Calculated properties

formula & space group & system & functional & remark & result \\
\hline
interstitial H2O (molecular or as 2 OH) in low-density amorphous InGaZnO$_{4}$ (ρ = 5.53 g/cm³) & - & at a site beside a void where it rests at charge 0 as two hydroxyls, with O bonded to In at 2.11 Å, In at 2.16 Å, and O bonded to Ga at 1.89 Å, Zn at 2.02 Å, Fermi level at the conduction band minimum, against water vapour & r2SCAN & a learned potential made the glass; not checked against measurements, and a related check on crystals missed; without dispersion; one site in one model & formation energy (charge 0) -1.67 eV \\
α-cristobalite SiO$_{2}$(101) surface with 4.9 single silanol groups per nm² & - & Hf atom (in Cl3HHfInO2; bonded to O and 3 Cl, and to O of the surface) of the adsorbed product of the step In-O-H* + HfCl4 → In-O-HfCl3* + HCl (earlier: InMe3 binds at O-H and loses Me as CH4, then H2O replaces the grafted group's Me with OH, releasing CH4 (twice)), 0.61 nm⁻² coverage & HSE06 ΔSCF on r2SCAN+rVV10 geometries & its lab check passed, but had no case like this; its calibration, in a metal, may not carry over; the product may have lower forms; less sure for a transition metal in a compound & core-level Hf 4f7/2 binding energy (from the vacuum level of the adsorbate-free surface, calibrated to one measured line) 22.81 eV \\
diamond cubic silicon & - & C in an interstitial position adjacent to O in an interstitial position, charge 0, Cs symmetry, local vibrational mode: the 3rd highest of 5 & RPBE at r2SCAN's lattice & - & harmonic wavenumber (64-site cell, one k-point) 720 cm-1 \\
reaction Ru(MeCp)2(g) + 24 N2O(g) → Ru(s) + 12 CO2(g) + 7 H2(g) + 24 N2(g) & - & - & optB88-vdW//rev-vdW-DF2 & this method missed its lab check, putting depositions too far uphill & electronic reaction energy -56.35 eV; reaction free energy with each gas at 1 bar (200 °C) -70.69 eV; reaction free energy with each gas at 1 bar (300 °C) -73.21 eV; reaction free energy with each gas at 1 bar (400 °C) -75.78 eV \\
bare α-Al2O3(0001) & - & Cl atom (bonded to Al of the surface) of reacted Si2Cl6 (split into Cl5Si2 (on Al and O) and Cl (on Al)), coverage 0.73 per nm² & r2SCAN+rVV10 & other products may be lower & bond length Cl-Al (to the surface) 2.17 Å; height above the adsorbate-free surface's top heavy atom 2.6 Å \\
gaseous P(OMe)3 & - & name: trimethoxyphosphine & CCSD(T)//ωB97X-D3(BJ) & not checked against measurements & vertical ionization energy 9.25 eV; adiabatic ionization energy 8.13 eV \\
a free-standing (100) film of 6 cation layers cut from brookite (Pbca) TiO2 & - & indexed on a 9.2 × 5.4 × 5.1 Å cell, at -2% biaxial strain, bare & one-shot HSE06 on r2SCAN+rVV10 orbitals and geometries & not checked against measurements & surface energy (mean of both faces, relative to the equally strained crystal) 1.1 J/m² \\
Ca/Si co-substituted wurtzite GaN with cation-site fractions of 16.7% Ca and 16.7% Si & - & (0001) film, in-plane biaxial strain -2%, a single quasi-random Ga$_{32}$Ca$_{8}$Si$_{8}$N$_{48}$ configuration & r2SCAN+rVV10 & - & volume per cation site 22.94 Å³; c/a ratio 1.665; mean internal parameter u 0.3744; mean in-plane stress (positive if tensile) -7.3 GPa \\
gaseous SnMe3I & - & name: iodotrimethyltin & r2SCAN-D4//ωB97X-D3(BJ) & not checked against measurements; probably a little low, as the bonds to iodine come out too short & anion vertical detachment energy 1.87 eV \\
the gas-phase dissociation MoCl(PMe3)2⁻ → Mo(PMe3)2 + Cl⁻ & - & - & ωB97M-V//ωB97X-D3(BJ) & not checked against measurements & dissociation energy at 0 K 1.70 eV \\
a-SiC:H with 42 at.% H (modeled as Si$_{40}$C$_{44}$H$_{60}$) & - & reaction Si-CH3 + H2 → Si-H + CH4 of one molecule with one Si-CH3 bond, at one 1.89 Å bond picked for a low transition state, with the attacked Si bonded to 3 C and 1 Si, and the leaving C to 3 H and 1 Si at angles of 107°, 107° and 119° to the bond & transition-state theory on r2SCAN+rVV10 & not checked against measurements; the glass is a bond-switching model; other bonds change too; may be several orders of magnitude too high; no tunnelling or back reaction & log10 of the rate constant in s⁻¹ (once the molecule is beside the bond, 25 °C) -25.7; log10 of the rate per bond in s⁻¹ (in equilibrium with the gas at 1 bar, 25 °C) -38.2 \\
a free-standing (-111) film of 3 cation layers cut from monoclinic (P21/c) HfO2 & - & with 4 H2O taken up on each face per 44 Å² cell & r2SCAN+rVV10 & not checked against measurements; some molecules are loosely bound and turn easily; sensitive to the arrangement of H; the k-mesh can miss a band edge & electron affinity (from the bulk band edge, face with the higher vacuum level) 0.92 eV; electron affinity (from the bulk band edge, face with the lower vacuum level) 0.88 eV \\
platinum & Fm$\bar{3}$m, cubic & isolated [110] wire in vacuum, 1.26 nm in diameter,, 23 atoms/cell, 300 K, I ∥ wire axis & RPBE on rescaled PBEsol geometries & not checked against measurements & ballistic conductance (Fermi level shifted by -0.2 eV) 19.7 G₀; ballistic conductance (Fermi level shifted by -0.1 eV) 23.0 G₀; ballistic conductance (Fermi level shifted by +0.1 eV) 20.9 G₀; ballistic conductance (Fermi level shifted by +0.2 eV) 20.5 G₀ \\
single Si vacancy on CaSi$_{2}$(11$\bar{2}$0) (R$\bar{3}$m phase, Ca/Si termination) & - & as-cleaved surface cell kept, top atoms shifted to the lowest minimum found & RPBE & not checked against measurements; uses lower magnetic states in which it wasn't relaxed; this form of the face wouldn't be stable in equilibrium & effective formation energy (against the bulk, stoichiometric crystal at 300 °C) 0.08 eV \\
tetragonal (P42/nmc) phase of Hf$_{0.5}$Zr$_{0.5}$O$_{2}$ doped with Er on 18.8% of cation sites, with 4.69% of the O sites vacant for charge compensation & - & fully relaxed Hf$_{13}$Zr$_{13}$Er$_{6}$O$_{61}$ supercell, one special quasi-random structure & r2SCAN & the same calculation in r2SCAN+rVV10 missed its lab check; the polar phase is strongly distorted; a more distorted form of the stress-free polar phase is lower; the tetragonal cell is distorted, and is tetragonal only on average; nearer to cubic than to tetragonal & energy relative to the polar Pca21 phase -63.8 meV per formula unit \\
gas-phase dissociative ionization e⁻ + Sn(tBu)(NMe2) → Sn(NMe2) + tBu⁺ + 2 e⁻ & - & - & ωB97M-V//ωB97X-D3(BJ) & not checked against measurements & thermochemical threshold energy at 0 K 8.52 eV \\
Hg at the Σ9 (221)[1-10] symmetric tilt grain boundary in fcc Al & - & substituting for Al 3.9 Å from the boundary plane, one solute atom per 0.96 nm² & r2SCAN & this method missed its lab check & segregation energy from a substitutional site in bulk Al (negative if bound) -0.07 eV \\
gaseous Fe(CO)4(SMe2) & - & name: tetracarbonyl(dimethyl sulfide)iron & r2SCAN-D4//ωB97X-D3(BJ) & not checked against measurements; the double hybrid and the other functionals disagree & vertical ionization energy 7.70 eV; adiabatic ionization energy 7.13 eV; adiabatic electron affinity (the anion is in loosely held pieces) 1.44 eV \\
gas-phase dissociative ionization e⁻ + Ru(allyl)Br(CO)3 → Ru(allyl)(CO)3 + Br⁺ + 2 e⁻ & - & - & B2GP-PLYP-D3(BJ)//ωB97X-D3(BJ) & not checked against measurements & thermochemical threshold energy at 0 K 14.69 eV \\
reaction [Ni(H$_{2}$O)$_{6}$]²⁺ + C$_{7}$H$_{5}$O$_{2}$⁻ ⇌ [Ni(C$_{7}$H$_{5}$O$_{2}$)(H$_{2}$O)$_{5}$]⁺ + H$_{2}$O in aqueous solution & - & ligand, in any protonation state: benzoate & PBE0-D3(BJ)/SMD//B3LYP-D4 with no outer waters & the same calculation in ωB97M-V/SMD missed its lab check; the method's mean absolute error on like measurements is 8.8 log units & log10 of the binding constant at 25 °C 8.5 \\
Si3N4 on Si(001) & - & Si atom (bonded to 3 Si at 2.43 to 2.50 Å; 2.5 Å from the defect's centre; 2.0 Å into the Si from the interface) at a Si vacancy with added 2 H (charge -1; spin moment 1 μB; 4.3 Å into the Si from the interface) in a stack & r2SCAN ΔSCF on HSE06 geometries & atoms' shifts narrowly missed their lab check; one small model of the interface; the mean of any spin-split line; the frozen core made Si's shifts 12% too large in test molecules & core-level Si 2p binding-energy shift (relative to the mean line inside the Si without the defect) -0.58 eV \\
amorphous multicomponent oxide with In, Ga and Zn cations in a mole ratio of 3:1:2 & - & O atom (bonded to 2 Ga and 1 Zn; to 1 In and 2 Ga without the defect; 2.97 Å from the defect) at an O vacancy holding two H (charge +2; as one H on metal and a hydroxyl; the missing O was bonded to 1 In, 1 Ga and 2 Zn; nearest metals Zn at 1.7 Å, Ga at 2.0 Å, Zn at 2.1 Å, In at 3.0 Å and Ga at 3.4 Å) & r2SCAN & such values missed their lab check; a learned potential made the glass; includes a lasting rearrangement of the glass & quadrupole coupling C_Q of ¹⁷O 5.06 MHz; field-gradient asymmetry η 0.58 \\
Al(C$_{2}$H$_{5}$)(acac) on IrAl(110) terminated by both Al and Ir & - & acac: acetylacetonate & rev-vdW-DF2 & - & shortest bond from adsorbate Al to surface Ir 2.51 Å; shortest bond from adsorbate Al to surface Al 2.75 Å; shortest bond from adsorbate C to surface Ir 2.21 Å; shortest bond from adsorbate O to surface Al 1.86 Å; Al-C bond length within the adsorbate 1.96 Å; longest C-C bond length within the adsorbate 1.54 Å \\
beta-gallium oxide & C2/m, monoclinic & As substituting for O, O site, CN = 3 (Ga), d$_{avg}$ = 1.91 Å, M = 1 μB (q = 0), 0 μB (q = -1) & HSE06 & one charge is never the lowest (negative U); such values missed their lab check & relaxation energy (charge 0, from the geometry of charge -1) 1.03 eV; Huang Rhys factor (charge 0, from the geometry of charge -1) 35; effective phonon energy (charge 0, along the 0/-1 configuration coordinate) 23 meV; relaxation energy (charge -1, from the geometry of charge 0) 1.09 eV; Huang Rhys factor (charge -1, from the geometry of charge 0) 35; effective phonon energy (charge -1, along the 0/-1 configuration coordinate) 25 meV \\